Relaxed structures from a DFT study of these cases:
- bulk polar (Pca21) Hf0.5Zr0.5O2; ordered alloy, stress-free
- bulk rutile IrO2; stress-free
- a shorted capacitor of polar (Pca21) Hf0.5Zr0.5O2 (001) between O-ended IrO2(100) electrodes; 10 cation planes thick, ordered alloy, rutile IrO2 strained to fit the film, abrupt single-domain model

They can include metastable forms, forms that only their symmetry keeps from distorting, and reference structures, such as a clean host or a free molecule. Many lattices were held, and may come from another functional. Learned potentials proposed many of the starting structures, and made any amorphous part.

A periodic stack of film and electrode (30 Hf, 30 Ir, 180 O and 30 Zr atoms), relaxed in r2SCAN+rVV10 with its third lattice vector free:
270
Lattice="5.2453 0 0 0.0046 15.1053 0 1.6992 3.6351 37.5584" pbc="T T T"
O 3.495 11.13 0.717
O 0.849 1.489 0.804
O 0.834 11.575 0.798
O 3.992 6.205 0.89
O 1.464 8.919 0.892
O 4.119 3.662 0.972
O 1.397 6.316 0.956
O 3.984 13.724 1.086
O 3.56 1.131 1.185
O 4.145 8.72 1.192
O 1.342 14.075 1.21
O 1.479 3.803 1.339
Zr 2.831 5.098 2.298
Hf 0.216 7.453 2.29
Zr 2.681 10.067 2.349
Hf 5.294 12.673 2.417
Hf 5.226 2.509 2.459
Zr 2.669 15.004 2.563
O 4.398 11.063 3.249
O 1.679 1.475 3.329
O 1.761 11.618 3.262
O 4.47 6.084 3.371
O 1.822 6.485 3.37
O 4.344 1.018 3.517
O 3.596 3.662 3.614
O 0.975 8.895 3.576
O 3.563 8.754 3.724
O 3.709 13.645 3.729
O 0.906 3.776 3.815
O 1.034 13.963 3.768
Hf 4.959 9.933 4.909
Zr 2.345 2.57 4.956
Hf 4.988 4.926 5.017
Zr 2.38 7.61 4.989
Zr 2.341 12.609 5.016
Hf 4.98 14.992 5.077
O 3.27 5.962 5.827
O 3.26 10.968 5.783
O 0.608 11.571 5.8
O 3.232 0.902 5.854
O 0.656 1.481 5.907
O 0.653 6.537 5.856
O 3.959 3.555 6.247
O 1.309 8.96 6.224
O 1.326 3.9 6.3
O 3.967 8.602 6.262
O 3.936 13.621 6.3
O 1.311 13.949 6.309
Hf 5.295 2.574 7.543
Zr 2.668 4.941 7.524
Hf 5.301 7.601 7.517
Zr 2.67 9.961 7.508
Hf 5.29 12.621 7.528
Zr 2.647 15.016 7.552
O 1.785 6.599 8.337
O 1.78 11.617 8.321
O 4.393 0.94 8.378
O 1.757 1.55 8.384
O 4.416 5.978 8.362
O 4.397 10.999 8.359
O 3.711 3.59 8.813
O 1.073 3.93 8.837
O 3.715 8.621 8.818
O 1.075 8.964 8.808
O 3.704 13.655 8.837
O 1.054 13.974 8.837
Zr 2.355 2.572 10.08
Hf 4.972 4.928 10.069
Zr 2.358 7.601 10.063
Hf 4.971 9.952 10.062
Zr 2.353 12.63 10.064
Hf 4.968 14.993 10.075
O 0.611 1.52 10.911
O 3.238 5.939 10.857
O 0.619 6.567 10.899
O 3.248 10.969 10.875
O 0.613 11.586 10.897
O 3.244 16.006 10.883
O 3.949 3.574 11.354
O 1.303 3.915 11.37
O 3.954 8.608 11.375
O 1.313 8.951 11.37
O 3.95 13.638 11.381
O 1.309 13.971 11.368
Hf 5.288 2.575 12.609
Zr 2.664 4.945 12.601
Hf 5.313 7.62 12.61
Zr 2.679 9.968 12.61
Hf 5.299 12.639 12.61
Zr 2.663 14.997 12.608
O 1.774 1.554 13.408
O 4.425 5.975 13.397
O 1.784 6.61 13.429
O 1.786 11.627 13.409
O 4.402 11.015 13.466
O 4.392 16.048 13.455
O 3.713 3.595 13.867
O 1.082 3.926 13.895
O 3.727 8.627 13.929
O 1.079 8.976 13.934
O 3.711 13.656 13.925
O 1.071 13.989 13.906
Zr 2.371 2.557 15.13
Hf 4.993 4.948 15.114
Hf 4.968 14.976 15.144
Zr 2.349 7.643 15.167
Hf 4.965 9.961 15.181
Zr 2.364 12.608 15.153
O 3.259 5.96 15.88
O 5.859 16.614 15.942
O 5.897 6.553 16.033
O 3.254 10.977 16.013
O 5.858 11.608 15.965
O 3.28 16.035 16.022
O 3.959 3.595 16.347
O 1.297 3.891 16.417
O 1.316 13.969 16.433
O 3.958 8.607 16.499
O 1.321 8.981 16.497
O 3.955 13.65 16.484
Hf 5.239 2.55 17.629
Zr 2.627 4.993 17.582
Hf 5.358 7.672 17.743
Hf 5.3 12.61 17.701
Zr 2.635 14.956 17.689
Zr 2.725 9.961 17.793
O 1.703 16.629 18.386
O 4.383 6.026 18.486
O 1.786 6.589 18.543
O 1.805 11.656 18.5
O 4.471 10.98 18.577
O 3.678 3.642 18.781
O 4.241 16.181 18.754
O 1.07 3.862 18.944
O 3.692 13.652 19.042
O 1.025 14.015 18.97
O 3.806 8.574 19.075
O 1.159 8.998 19.069
Zr 2.439 2.499 20.062
Hf 4.981 4.934 20.075
Zr 2.377 7.606 20.346
Zr 2.316 12.601 20.292
Hf 4.867 14.91 20.306
Hf 4.947 9.883 20.395
O 3.261 10.96 20.952
O 1.007 16.336 21.028
O 6.157 6.248 21.067
O 3.854 3.67 21.201
O 3.567 6.135 21.322
O 6.043 11.339 21.404
O 1.017 13.838 21.437
O 3.609 16.3 21.424
O 1.236 3.684 21.478
O 1.141 8.727 21.576
O 3.709 13.709 21.63
O 3.77 8.656 21.667
Hf 5.062 2.53 22.503
Hf 5.088 7.243 22.648
Zr 2.198 15.197 22.594
Zr 2.486 4.823 22.71
Zr 2.38 10.084 22.808
Hf 5.304 12.664 22.936
O 3.756 11.332 23.507
O 5.647 16.001 23.49
O 3.585 3.417 23.646
O 1.535 6.337 23.583
O 1.776 13.565 23.74
O 5.124 8.639 23.939
O 4.109 5.944 23.973
O 6.137 3.535 24.08
O 6.216 11.108 24.177
O 2.552 8.702 24.314
O 2.777 16.096 24.352
O 4.432 13.649 24.483
Ir 4.526 4.295 25.196
Ir 2.686 6.859 25.196
Ir 6.351 16.874 25.227
Ir 6.202 9.355 25.336
Ir 2.781 14.321 25.336
Ir 4.522 11.825 25.356
O 2.893 5.057 26.042
O 4.739 2.554 26.093
O 6.41 7.613 26.196
O 4.623 10.062 26.214
O 2.914 12.556 26.208
O 1.194 15.127 26.154
O 5.549 5.081 26.689
O 3.761 7.538 26.73
O 2.085 17.669 26.726
O 2.024 10.085 26.811
O 3.819 15.129 26.79
O 5.524 12.575 26.868
Ir 1.917 4.337 27.581
Ir 5.368 6.811 27.623
Ir 3.707 16.937 27.594
Ir 3.608 9.301 27.668
Ir 1.904 11.837 27.696
Ir 5.429 14.395 27.65
O 3.545 3.611 28.46
O 1.749 6.086 28.49
O 5.213 8.559 28.533
O 1.784 13.638 28.529
O 5.313 16.197 28.484
O 3.495 11.07 28.556
O 6.17 3.61 29.114
O 4.367 6.082 29.135
O 4.417 13.64 29.142
O 2.699 16.196 29.107
O 2.598 8.565 29.165
O 6.121 11.088 29.173
Ir 4.545 4.319 30.006
Ir 2.748 6.797 30.026
Ir 6.232 9.308 30.031
Ir 4.519 11.857 30.018
Ir 2.818 14.415 29.993
Ir 6.335 16.942 29.988
O 2.917 5.026 30.896
O 6.375 7.53 30.909
O 4.626 10.07 30.898
O 2.915 12.629 30.865
O 6.467 15.177 30.859
O 4.727 17.663 30.88
O 3.76 7.53 31.541
O 2.009 10.075 31.505
O 5.551 12.65 31.464
O 3.852 15.182 31.467
O 2.107 17.663 31.506
O 5.549 5.023 31.551
Ir 1.881 11.867 32.345
Ir 5.441 14.424 32.341
Ir 1.928 4.294 32.435
Ir 5.37 6.793 32.431
Ir 3.604 9.314 32.392
Ir 3.714 16.93 32.385
O 3.468 11.105 33.213
O 1.766 13.634 33.211
O 3.546 3.553 33.332
O 1.743 6.057 33.305
O 5.201 8.581 33.276
O 5.3 16.177 33.298
O 4.399 13.633 33.749
O 6.095 11.133 33.821
O 2.659 16.125 33.785
O 4.353 6.059 33.92
O 2.566 8.59 33.874
O 6.203 3.535 33.953
Ir 6.254 9.403 34.742
Ir 4.503 11.899 34.667
Ir 2.855 14.385 34.657
Ir 4.618 4.32 34.826
Ir 2.755 6.849 34.793
Ir 6.42 16.875 34.819
O 4.614 10.151 35.642
O 2.894 12.672 35.609
O 6.375 7.656 35.709
O 6.558 15.046 35.672
O 3.072 5.114 35.826
O 3.972 15.125 35.951
O 5.01 17.765 35.999
O 1.953 10.119 36.229
O 5.653 5.107 36.298
O 5.482 12.575 36.253
O 2.353 17.444 36.305
O 3.574 7.674 36.407
Hf 6.763 13.704 37.403
Zr 4.05 16.396 37.44
Hf 6.671 3.703 37.476
Hf 1.948 8.506 37.508
Zr 4.504 11.232 37.484
Zr 4.212 6.062 37.55
